| crystal | space group | system | functional | remark | result |
|---|---|---|---|---|---|
| Sr₂CdTeO₆(010) surface | C2/m | 8.6 Å slab | DFT (r2SCAN) | - | CBM depth below vacuum 4.44 eV |
| KZnAs | P-6m2 | silicon-for-arsenic substitution (SiAs), substituted fraction x = 1/12 | DFT-PBEsol | doubtful | substitution energy E_sub 1.69 eV |